Calculations on Ge–Sn bond cleavage in GeF₃-SnH₃ (a cluster model of GeSn) by HF₂⁻ in aqueous solution (associative attack at 1 molar etchant, with 3 more water molecules included explicitly) with PBE0-D3(BJ)/SMD//B3LYP-D4 (remark: this method missed its lab check; the change with temperature is unreliable; B3LYP-D4 and ωB97M-V disagree, so the saddle may be misplaced) yield a log10 of the Eyring rate per bond in s⁻¹ (80 °C, 1 mol/L of etchant) of -5.6.
Calculations on the aqueous GaCl₂(H₂O)-NH₂ + HBr reaction (Ga–N cleavage, GaN cluster model) (3 additional explicit water molecules, 1 M preassociated etchant, incoming ligand binds to the metal first) with LC-ωPBE-D3(BJ)/SMD//B3LYP-D4 (remark: this method missed its lab check; the change with temperature is unreliable; the metal has fewer neighbors than in many solids, so may react far more easily than its film; the metal may hold too few waters; ωB97M-V's barriers on metals are below measured ones) yield a log10 of the Eyring rate per bond in s⁻¹ (80 °C, 1 mol/L of preassociated etchant) of 4.4.
With LC-ωPBE-D3(BJ)/SMD//B3LYP-D4, we obtain for Ge–Ge bond scission in GeH(SiH₃)₂-GeH₃ (SiGe cluster model) by aqueous F⁻ (extra explicit H2O: 3, etchant: 1 mol/L, pathway: direct, no adduct) (remark: this method missed its lab check; the change with temperature is unreliable; ωB97M-V's barriers for Ge and SiGe are far above those from measured etch rates) a log10 of the Eyring rate per bond in s⁻¹ (80 °C, 1 mol/L of etchant) of -15.0.
With ωB97M-V/C-PCM//B3LYP-D4, we obtain for the aqueous-phase reaction in which peroxyacetic acid oxidizes the Ge-Ge bond of the germanium model cluster Ge(GeH₃)₃-GeH₃ (oxidation by a one-step mechanism, 1 mol dm⁻³ etchant, 3 explicit water molecules added) (remark: this method missed its lab check; the change with temperature is unreliable; B3LYP-D4 and ωB97M-V disagree, so the saddle may be misplaced; probably too high, as this functional overestimates saddles with a long O-O bond; ωB97M-V's barriers for Ge and SiGe are far above those from measured etch rates) a log10 of the Eyring rate per bond in s⁻¹ (80 °C, 1 mol/L of etchant) of -14.1.